Formula & Space group & System & Theory & Result \\
\hline
Y3O3S & No. 148 & free carriers (electrons) & HSE06 + SOC & S (300 K, doping 1e+18 cm⁻³) -461 μV/K; S (300 K, doping 1e+19 cm⁻³) -273 μV/K; S (300 K, doping 1e+20 cm⁻³) -129 μV/K; S (300 K, doping 1e+21 cm⁻³) -27 μV/K \\
YSbSe3 & No. 11 & evaluated at temperature T = 300 K & r2SCAN+rVV10 & ω at 50% κ_ph accumulation 32 1/cm; ω at 90% κ_ph accumulation 90 1/cm \\